Calculated properties

When n-type conduction in Sr2Bi3 (Pnna) is calculated with HSE06 + spin-orbit coupling, the S (600 K, doping 1e+18 cm⁻³) is -11 uV/K, the S (600 K, doping 1e+19 cm⁻³) is -11 uV/K, the S (600 K, doping 1e+20 cm⁻³) is -11 uV/K and the S (600 K, doping 1e+21 cm⁻³) is -8 uV/K.

When holes in Ag2Ga2Te3Se (C2) is calculated with r2SCAN + spin-orbit coupling (remark: The undoped crystal's own electrons and holes change the coefficient by 10 μV/K or more up to 10¹⁸ per cm³ at 900 K, and the second set's often at heavier doping and lower temperature too. Those values hang on the gap, and on giving electrons and holes the same relaxation time. r2SCAN usually makes a gap too narrow. HSE06 gives these bands a gap of 1.11 eV), the S (600 K, doping 1e+18 cm⁻³) is 529 uV/K, the S (600 K, doping 1e+19 cm⁻³) is 339 uV/K, the S (600 K, doping 1e+20 cm⁻³) is 181 uV/K and the S (600 K, doping 1e+21 cm⁻³) is 72 uV/K.

When n-type conduction in Lu3TlC (Pm-3m) is calculated with r2SCAN + spin-orbit coupling (remark: The undoped crystal's own electrons and holes change the coefficient by 10 μV/K or more up to 10²⁰ per cm³ at 300 K, up to 10²⁰ at 600 K and up to 10²¹ at 900 K, and the second set's often at heavier doping and lower temperature too. Those values hang on the overlap, and on giving electrons and holes the same relaxation time. r2SCAN can close a real gap. HSE06 gives these bands no gap), the S (600 K, doping 1e+18 cm⁻³) is -51 uV/K, the S (600 K, doping 1e+19 cm⁻³) is -55 uV/K, the S (600 K, doping 1e+20 cm⁻³) is -75 uV/K and the S (600 K, doping 1e+21 cm⁻³) is -57 uV/K.

When n-type conduction in Hg2CdS3 (Cmc2_1) is calculated with r2SCAN + spin-orbit coupling (remark: The undoped crystal's own electrons and holes change the coefficient by 10 μV/K or more up to 10¹⁸ per cm³ at 900 K, and the second set's often at heavier doping and lower temperature too. Those values hang on the gap, and on giving electrons and holes the same relaxation time. r2SCAN usually makes a gap too narrow. HSE06 gives these bands a gap of 1.02 eV), the S (600 K, doping 1e+18 cm⁻³) is -248 uV/K and the S (600 K, doping 1e+19 cm⁻³) is -105 uV/K.

When electrons in La2BiInO7 (Imma) is calculated with HSE06 + spin-orbit coupling, the S (600 K, doping 1e+18 cm⁻³) is -476 uV/K, the S (600 K, doping 1e+19 cm⁻³) is -281 uV/K and the S (600 K, doping 1e+20 cm⁻³) is -114 uV/K.

When holes in Ba2AuSb (Fm-3m) is calculated with r2SCAN + spin-orbit coupling (remark: The undoped crystal's own electrons and holes change the coefficient by 10 μV/K or more up to 10¹⁹ per cm³ at 900 K, and the second set's often at heavier doping and lower temperature too. Those values hang on the gap, and on giving electrons and holes the same relaxation time. r2SCAN usually makes a gap too narrow. HSE06 gives these bands a gap of 0.90 eV), the S (600 K, doping 1e+18 cm⁻³) is 634 uV/K, the S (600 K, doping 1e+19 cm⁻³) is 440 uV/K, the S (600 K, doping 1e+20 cm⁻³) is 252 uV/K and the S (600 K, doping 1e+21 cm⁻³) is 108 uV/K.

We ran r2SCAN + spin-orbit coupling on holes in BaMg3TiN4 (Cm) and found that its S (600 K, doping 1e+18 cm⁻³) is 757 uV/K, its S (600 K, doping 1e+19 cm⁻³) is 559 uV/K, its S (600 K, doping 1e+20 cm⁻³) is 363 uV/K and its S (600 K, doping 1e+21 cm⁻³) is 186 uV/K.

We ran HSE06 + spin-orbit coupling on n-type conduction in AlPS4 (P222) and found that its S (600 K, doping 1e+18 cm⁻³) is -734 uV/K, its S (600 K, doping 1e+19 cm⁻³) is -535 uV/K, its S (600 K, doping 1e+20 cm⁻³) is -337 uV/K and its S (600 K, doping 1e+21 cm⁻³) is -142 uV/K.

We ran r2SCAN + spin-orbit coupling on n-type conduction in Ba3SnP3 (P2_1/c) (remark: The undoped crystal's own electrons and holes change the coefficient by 10 μV/K or more up to 10¹⁸ per cm³ at 900 K, and the second set's often at heavier doping and lower temperature too. Those values hang on the gap, and on giving electrons and holes the same relaxation time. r2SCAN usually makes a gap too narrow. HSE06 gives these bands a gap of 1.37 eV) and found that its S (600 K, doping 1e+18 cm⁻³) is -635 uV/K, its S (600 K, doping 1e+19 cm⁻³) is -437 uV/K, its S (600 K, doping 1e+20 cm⁻³) is -246 uV/K and its S (600 K, doping 1e+21 cm⁻³) is -88 uV/K.

When electrons in Sr3(BO3)As (P63/mmc) is calculated with r2SCAN + spin-orbit coupling, the S (600 K, doping 1e+18 cm⁻³) is -483 uV/K, the S (600 K, doping 1e+19 cm⁻³) is -296 uV/K, the S (600 K, doping 1e+20 cm⁻³) is -178 uV/K and the S (600 K, doping 1e+21 cm⁻³) is -118 uV/K.

We ran HSE06 + spin-orbit coupling on n-type conduction in Ag3Sn2Si3P6 (I-43m) and found that its S (600 K, doping 1e+18 cm⁻³) is -175 uV/K, its S (600 K, doping 1e+19 cm⁻³) is -369 uV/K, its S (600 K, doping 1e+20 cm⁻³) is -212 uV/K and its S (600 K, doping 1e+21 cm⁻³) is -85 uV/K.

We ran HSE06 + spin-orbit coupling on n-type conduction in K2AgSb (Cmcm) and found that its S (600 K, doping 1e+18 cm⁻³) is -497 uV/K, its S (600 K, doping 1e+19 cm⁻³) is -302 uV/K, its S (600 K, doping 1e+20 cm⁻³) is -133 uV/K and its S (600 K, doping 1e+21 cm⁻³) is -77 uV/K.

We ran HSE06 + spin-orbit coupling on holes in CuAl(SO4)2 (C2/m) (remark: The holes are so heavy that they may hop rather than move in bands, which the calculation assumes) and found that its S (600 K, doping 1e+18 cm⁻³) is 816 uV/K, its S (600 K, doping 1e+19 cm⁻³) is 618 uV/K, its S (600 K, doping 1e+20 cm⁻³) is 419 uV/K and its S (600 K, doping 1e+21 cm⁻³) is 216 uV/K.

When electrons in SiPN3 (P21) is calculated with r2SCAN + spin-orbit coupling, the S (600 K, doping 1e+18 cm⁻³) is -682 uV/K, the S (600 K, doping 1e+19 cm⁻³) is -484 uV/K, the S (600 K, doping 1e+20 cm⁻³) is -289 uV/K and the S (600 K, doping 1e+21 cm⁻³) is -128 uV/K.

When holes in nalipoite (NaLi2PO4) is calculated with HSE06 + spin-orbit coupling (remark: The holes are so heavy that they may hop rather than move in bands, which the calculation assumes), the S (600 K, doping 1e+18 cm⁻³) is 832 uV/K, the S (600 K, doping 1e+19 cm⁻³) is 634 uV/K, the S (600 K, doping 1e+20 cm⁻³) is 436 uV/K and the S (600 K, doping 1e+21 cm⁻³) is 239 uV/K.

When holes in Bi2O2S (I4/mmm) is calculated with r2SCAN + spin-orbit coupling (remark: The undoped crystal's own electrons and holes change the coefficient by 10 μV/K or more up to 10¹⁹ per cm³ at 900 K, and the second set's often at heavier doping and lower temperature too. Those values hang on the gap, and on giving electrons and holes the same relaxation time. r2SCAN usually makes a gap too narrow. HSE06 gives these bands a gap of 1.27 eV), the S (600 K, doping 1e+18 cm⁻³) is 839 uV/K, the S (600 K, doping 1e+19 cm⁻³) is 642 uV/K, the S (600 K, doping 1e+20 cm⁻³) is 444 uV/K and the S (600 K, doping 1e+21 cm⁻³) is 242 uV/K.

When holes in K2S (Fm-3m) is calculated with r2SCAN + spin-orbit coupling (remark: The holes are so heavy that they may hop rather than move in bands, which the calculation assumes), the S (600 K, doping 1e+18 cm⁻³) is 940 uV/K, the S (600 K, doping 1e+19 cm⁻³) is 742 uV/K, the S (600 K, doping 1e+20 cm⁻³) is 543 uV/K and the S (600 K, doping 1e+21 cm⁻³) is 344 uV/K.

We ran r2SCAN + spin-orbit coupling on electrons in La3AuSnS7 (P63) and found that its S (600 K, doping 1e+18 cm⁻³) is -703 uV/K, its S (600 K, doping 1e+19 cm⁻³) is -505 uV/K, its S (600 K, doping 1e+20 cm⁻³) is -307 uV/K and its S (600 K, doping 1e+21 cm⁻³) is -112 uV/K.

We ran HSE06 + spin-orbit coupling on n-type conduction in RhSbS4 (C2/m) and found that its S (600 K, doping 1e+18 cm⁻³) is -708 uV/K, its S (600 K, doping 1e+19 cm⁻³) is -509 uV/K, its S (600 K, doping 1e+20 cm⁻³) is -312 uV/K and its S (600 K, doping 1e+21 cm⁻³) is -120 uV/K.

We ran r2SCAN + spin-orbit coupling on n-type conduction in Sr2InF7 (P2_1/c) and found that its S (600 K, doping 1e+18 cm⁻³) is -516 uV/K, its S (600 K, doping 1e+19 cm⁻³) is -320 uV/K and its S (600 K, doping 1e+20 cm⁻³) is -144 uV/K.

We ran HSE06 + spin-orbit coupling on holes in ordered Ga0.75Al0.25N (Cm) and found that its S (600 K, doping 1e+18 cm⁻³) is 727 uV/K, its S (600 K, doping 1e+19 cm⁻³) is 529 uV/K, its S (600 K, doping 1e+20 cm⁻³) is 333 uV/K and its S (600 K, doping 1e+21 cm⁻³) is 152 uV/K.

When holes in PbSe (P6_3mc) is calculated with r2SCAN + spin-orbit coupling (remark: The undoped crystal's own electrons and holes change the coefficient by 10 μV/K or more up to 10¹⁸ per cm³ at 300 K, up to 10¹⁹ at 600 K and up to 10²⁰ at 900 K, and the second set's often at heavier doping and lower temperature too. Those values, of which some even have their sign reversed, hang on the gap, and on giving electrons and holes the same relaxation time. r2SCAN usually makes a gap too narrow. HSE06 gives these bands a gap of 0.11 eV), the S (600 K, doping 1e+18 cm⁻³) is -21 uV/K, the S (600 K, doping 1e+19 cm⁻³) is 53 uV/K and the S (600 K, doping 1e+20 cm⁻³) is 124 uV/K.

When holes in huntite-type YGa3(BO3)4 is calculated with HSE06 + spin-orbit coupling, the S (600 K, doping 1e+18 cm⁻³) is 788 uV/K, the S (600 K, doping 1e+19 cm⁻³) is 589 uV/K, the S (600 K, doping 1e+20 cm⁻³) is 390 uV/K and the S (600 K, doping 1e+21 cm⁻³) is 187 uV/K.

We ran HSE06 + spin-orbit coupling on holes in CaC4O4 (I41/amd) (remark: The holes are so heavy that they may hop rather than move in bands, which the calculation assumes) and found that its S (600 K, doping 1e+18 cm⁻³) is 828 uV/K, its S (600 K, doping 1e+19 cm⁻³) is 629 uV/K, its S (600 K, doping 1e+20 cm⁻³) is 431 uV/K and its S (600 K, doping 1e+21 cm⁻³) is 231 uV/K.